Calculated properties

1. LaIrSi₃ (lanthanum iridium silicide) in I4mm, (100) facet, 4.3 Å thick film: vdW-DF2 calculated band gap 0.00 eV; vs experiment: bulk LaIrSi3 (I4mm): band gap 0 eV (a metal, no gap)
2. L1₁-ordered CuPt, (101̄0) facet, 6.3 Å thick film: r²SCAN workfunction 5.16 eV
3. L12 FeNi₃ in Pm3̄m, (111) facet, 6.0 Å thick film: PBEsol avg. NN distance rNN 2.435 Å, slab thickness d between the centres of the outermost atoms 3.988 Å, closest atom–atom distance 2.429 Å
4. TiSnSe₄ (titanium tin selenide) in P3m1, neutral Se monovacancy (V_Se) (site 3 of 4), 24-atom host supercell, chemical potentials taken from the elemental phases: LDA (remark: doubtful: it includes the strain energy of another functional's geometry) E_form 1.29 eV
5. PbSi₃C₄ in Pmm2, neutral Pb monovacancy (V_Pb), cell size N_atoms = 32: HSE06 cell spin magnetic moment 1.999 μ_B, maximum local spin moment 0.380 μ_B
6. SnPb₂Mg₃Se₆ (tin lead magnesium selenide) in C2/m, (010) facet, 18.5 Å thick film: PBE calculated direct gap Eg,dir 0.409 eV
7. Nb2WMoS8 in Pmm2, Se substituting for S (next to 1 Nb and 2 W), 1 in 16: r2SCAN+D3(BJ) lattice parameter a 3.266 Å, lattice parameter b 12.23 Å, lattice constant c 5.663 Å, mean dopant–neighbour distance over the 3 closest atoms 2.562 Å, relative variation of the volume per atom 0.963 %
8. ordered Si₀.₅Ge₀.₅ in Cm, neutral antisite Si on the Ge sublattice (Si_Ge) (site 4 of 6), cell size N_atoms = 36: PBEsol calculated widest DOS gap near the Fermi level EF 0.455 eV, calculated energy separation between the highest filled and lowest empty states 0.455 eV; vs experiment: Si0.5Ge0.5 (alloy, amorphous): optical gap 1.43 eV (film, hydrogenated a-Si,Ge:H, about 50 at.% Ge, magnetron sputtered, Tauc plot)
9. 2H-gallium phosphide, (112̄0) facet, 3.9 Å thick film: HSE06@PBE electron affinity (EA) 3.52 eV; vs experiment: GaP (cubic, F-43m): electron affinity 3.8 eV
10. ordered Sn₀.₅Si₀.₅C in P3m1, neutral Si monovacancy (V_Si) (site 1 of 3), cell size N_atoms = 36: HSE06 (remark: doubtful: the moment doesn't fit the electron count, so bands are partly filled on this k-mesh) calculated widest DOS gap near the Fermi level EF 0.308 eV, calculated energy separation between the highest filled and lowest empty states 0.000 eV, cell spin magnetic moment 2.412 μ_B, maximum local spin moment 0.387 μ_B
11. ordered Ga₀.₅Al₀.₅N in P3m1, Mg on the Al site (Mg_Al), 1/9 substitution: PBEsol (remark: doubtful: the moment doesn't fit the electron count, so bands are partly filled on this k-mesh) calculated widest DOS gap near the Fermi level EF 2.750 eV, calculated energy separation between the highest filled and lowest empty states 0.000 eV
12. CdHgZnTe₃ (cadmium mercury zinc telluride), (010)-oriented film, approximately 9 Å in thickness, {100}-oriented in the parent tetragonal frame, selenium in place of the outermost tellurium: PBEsol IP 5.42 eV